{"formula": "amorphous InGaZnO_x (In/Ga/Zn molar ratio 1/4/1)", "case": "O atom (neighbours Ga at 1.86 Å (which has 4 O), Ga at 1.87 Å (4 O), Zn at 2.32 Å (5 O), In at 2.42 Å (4 O); 3.23 Å from the defect) at an O vacancy (charge 0; the missing O was bonded to 1 In and 1 Ga; nearest metals Ga at 1.6 Å, In at 1.7 Å, Ga at 2.8 Å, Zn at 3.0 Å and Ga at 3.7 Å)", "xc": "r2SCAN with half a core hole", "remark": "such values missed their lab check; a learned potential made the glass", "chemical shift of the O K absorption edge onset vs. the same atom with the defect absent [eV]": -0.30, "O K-edge absorption centroid shift relative to the same atom without the defect [eV]": 0.04}